{"formula": "B–H bond cleavage in adsorbed BH on Ru(10-15), leaving B* and H*", "xc": "r2SCAN+rVV10//rev-vdW-DF2", "remark": "the same calculation in rev-vdW-DF2 missed its lab check", "barrier height from the adsorbed reactant to the transition state [eV]": 0.13}
{"formula": "the reaction CH3CH2OH* → CH3CHOH* + H* on Mo(110) precovered with 5.3 Br per nm²", "case": "1.12 nm² cell", "xc": "rev-vdW-DF2", "remark": "this method missed its lab check on clean surfaces' barriers; the layer rearranges into a higher form than its reference, and a lower one may exist; the barrier may be too high, as the path starts above the reactants' lowest state", "barrier height from the adsorbed reactant to the transition state [eV]": 0.90, "reverse activation barrier from the separately adsorbed products [eV]": 0.82}